{"formula": "iridium thallium aluminum boride (Ir4Tl4AlB)", "sg": "C2/m, #12", "xc": "DFT (r2SCAN)", "mean distance between the thallium site and the 9 closest atoms [Å]": 3.012}